Calculated properties

At the r2SCAN+rVV10 level, a free-standing (101) film of 6 cation layers cut from rutile (P42/mnm) TiO2 (2×1 cell, with 1 H2O taken up on each face per 50 Å² cell) (remark: the same calculation in HSE06 missed its lab check; sensitive to the arrangement of H; the k-mesh can miss a band edge) shows an ionisation energy from the bulk band edge (mean of both faces) of 6.43 eV. According to r2SCAN-D4//ωB97X-D3(BJ), the gas-phase dissociative ionization e⁻ + ZrCl3(OiPr) → ZrCl2(OiPr) + Cl⁺ + 2 e⁻ (remark: not checked against measurements) has a thermodynamic threshold energy at 0 K of 18.07 eV. At the r2SCAN+rVV10 on r2SCAN geometries level, Mo interstitial in a-SiBCN with 8% H (Fermi level at mid-gap) (remark: not checked against measurements; the glass is a bond-switching model; no lower charge was tried; the guest binds to a flaw of the glass in some cells) shows an equilibrium charge state of 0.00 e. According to HSE06 on r2SCAN geometries, a Zn atom (bonded to 4 O; to 5 O without the defect; 2.50 Å from the defect) at an O vacancy holding one H (charge -1; as H on metal; the missing O was bonded to 2 In, 1 Ga and 1 Zn; nearest metals In at 1.6 Å, In at 2.0 Å, Zn at 2.2 Å, Ga at 3.3 Å and Ga at 3.4 Å) in amorphous InGaZnO4 (remark: such values missed their lab check; a learned potential made the glass; metals trap two of the electrons, and in HSE06 such forms are almost never as stable as charge +1) has a ⁶⁷Zn C_Q of 36.1 MHz. At the PBE0-D3(BJ)//ωB97X-D3(BJ) level, gaseous TaI (name: tantalum monoiodide) (remark: not checked against measurements; includes a large, rough spin-orbit shift; an electronic state is unsure; probably a little low, as the bonds to iodine come out too short) shows a VDE (anion) of 1.62 eV. At the RPBE//r2SCAN+rVV10 level, the reaction H(surface) + HBr(g) → Br(surface) + H2(g) on Si(110), with one H on each top Si atom, after replacing 7.2 H per nm² by Br (1.25 nm² cell) (remark: r2SCAN+rVV10 missed its lab check on metals; a rebuilt layer, which a real surface needn't reach) shows an integral reaction energy at this coverage, averaged from zero coverage of -0.42 eV and a coverage-averaged reaction energy, 4.8 nm⁻² → this coverage of -0.31 eV. At the r2SCAN+rVV10 level, tris(dimethylamino)silane adsorbed on a full inhibitor layer of (dimethylamino)trimethylsilane (bound by SiMe3(NMe2) + H* → SiC3H9* + C2H7N; 2.8 per nm²) on non-crystalline SiO2 with 4.1 surface OH groups per square nanometer (1.45 nm² cell) (remark: not checked against measurements; one patch of a glass that a learned potential made; the slab has a lower form) shows a molecular ΔE_ads (negative for binding) of -0.62 eV. According to ωB97M-V//ωB97X-D3(BJ), the gas-phase insertion reaction of SiCl2 with TaF5 giving Ta(SiCl2F)F4 (remark: this method missed its lab check on transition metals' reaction enthalpies) has a ΔrH(298 K) of -91.4 kJ mol⁻¹, a ΔG_rxn (100 °C, 1 bar) of -34.8 kJ mol⁻¹, a ΔG_rxn (200 °C, 1 bar) of -18.7 kJ mol⁻¹, a ΔG_rxn (300 °C, 1 bar) of -2.6 kJ mol⁻¹ and a ΔG_rxn (400 °C, 1 bar) of 13.4 kJ mol⁻¹. At the r2SCAN ΔSCF on r2SCAN+rVV10 geometries level, a Zr atom (bonded to 4 Cl, and to O and Ru of the surface) of intact adsorbed ZrCl4 on Ru(0001), with a quarter layer of O in hcp hollows (2×2) (coverage 0.99 per nm²) (remark: not checked against measurements; less sure for a transition metal in a compound) shows a zirconium 3d5/2 core-electron binding energy shift (ΔCEBE) from Zr bonded to 4 Cl in gaseous ZrCl4, after addition of the work function of the surface without adsorbate of -3.20 eV, a zirconium 3d5/2 chemical shift (initial-state part, relative to zirconium bonded to 4 Cl in ZrCl4 vapour, after adding the work function of the surface without adsorbates) of -0.09 eV and a final-state (FS) term of the Zr 3d5/2 CLS (ref. Zr bound to 4 Cl in ZrCl4 gas, adsorbate-free surface WF added) of -3.11 eV. According to ωB97M(2)//PBE0-D3(BJ), the gas-phase reaction SnH3(NEtMe) → SnH3(NHMe) + C2H4 (remark: not checked against measurements) has a ΔH_rxn at 298 K of 80.6 kJ mol⁻¹. According to r2SCAN+rVV10, monolayer MoS2, after replacing 8.6 S per nm² by 2 O each (1.40 nm² cell) (remark: a rebuilt layer, which a real surface needn't reach) has a pre-modification mean Bader charge of surface Mo that becomes bonded to 4 added O of 1.33 e, a mean atoms-in-molecules (AIM) Bader charge after the modification for surface Mo having 4 added O in its coordination shell of 2.04 e, an average backbond length to S before the modification for surface Mo bound to 4 of the added O (intact backbonds only) of 2.403 angstrom and a mean bond distance from surface Mo carrying 4 added O to its back-bonded S neighbors, intact bonds, after modification of 2.503 angstrom. According to harmonic transition-state theory on r2SCAN+rVV10//rev-vdW-DF2, the reaction AlCpI* → AlI* + (Cp)* on Al/Rh-terminated RhAl(110) (remark: the same calculation in rev-vdW-DF2 missed its lab check on barriers) has a log10 of the rate constant of the forward reaction in s⁻¹ at 200 °C of 9.4, a log10 of the rate constant of the forward reaction in s⁻¹ at 300 °C of 10.2, a log10 of the rate constant of the forward reaction in s⁻¹ at 400 °C of 10.7 and a common logarithm of the rate constant of the back reaction in s⁻¹ per site, at 300 °C and unit coverages of 10.6.